Computed values

At the DFT-r2SCAN level, an extra Pt atom in amorphous Mo2C (relaxed from the largest voids, mean over sites) (remark: not checked against measurements; a learned potential made the glass) shows a dissolution energy relative to bulk Pt of 0.76 eV.

According to r²SCAN+rVV10 on rescaled r²SCAN geometries, one carbon atom captured by a single vacancy in Re (space group P6$_3$/mmc, hexagonal) (C next to 5 Re, including the vacancy's formation, C taken from CH4 with release of H2) (remark: not checked against measurements) has a solution energy E$_{sol}$ excluding zero-point energy of 4.18 eV and a zero-point-corrected dissolution energy (zero-point term from r²SCAN) of 3.63 eV.

According to DFT-r2SCAN, the chlorine interstitial (Cl$_{\mathrm{i}}$) in CHf (space group Fm$\bar{3}$m, cubic) (most stable site, Cl takes a site of C and pushes that atom out, Cl next to 6 Hf and 2 C, host C displaced off the lattice sites, Cl taken from Cl2 gas) (remark: not checked against measurements) has a solution energy E$_{sol}$ excluding zero-point energy of 4.18 eV and a ZPE-corrected solution energy of 4.23 eV.

According to optB86b-vdW on r²SCAN geometries, iridium replacing aluminum (IrAl) in AlSc (space group Pm$\bar{3}$m, cubic) (rich limits set by the pure elements or spontaneous vacancies, ignoring other compounds) (remark: not checked against measurements) has an Ir impurity formation energy in the Sc-rich limit, referenced to bulk Ir of -2.11 eV and an Ir impurity formation energy in the Al-rich limit, referenced to bulk Ir of -1.16 eV.

According to r²SCAN+rVV10 on rescaled r²SCAN geometries, the phosphorus interstitial (P$_{\mathrm{i}}$) in AlRh (space group Pm$\bar{3}$m, cubic) (most stable site, P next to 2 Al and 4 Rh, P taken from P2 gas) (remark: not checked against measurements; the small cell strains the interstitial, raising its energy) has a solution energy E$_{sol}$ excluding zero-point energy of 4.84 eV and a zero-point-corrected dissolution energy (zero-point term from r²SCAN) of 4.90 eV.

According to optB86b-vdW on r²SCAN geometries, In on Si's site in Mo3Si (space group Pm-3n) (remark: not checked against measurements) has a heat of solution of indium (references: bulk In and bulk Si) of 2.09 eV.

At the DD-PBE0 on r²SCAN geometries level, a single interstitial In atom in a-CaMgSi$_2$O$_6$ (charge 0, mean over cells' lowest sites) (remark: not checked against measurements; a learned potential made the glass) shows a formation energy with μ_In set to the energy of an isolated In atom of 0.41 eV.

According to RPBE on rescaled r²SCAN geometries, O at a vacancy trap on the N sublattice of NNb (space group P$\bar{6}$m2, hexagonal) (O next to 6 Nb and 2 N, including the vacancy's formation, O taken from O2 gas, removed N referred to the pure element) (remark: not checked against measurements) has a solution energy E$_{sol}$ excluding zero-point energy of -1.19 eV and a zero-point-corrected dissolution energy (zero-point term from r²SCAN) of -1.16 eV.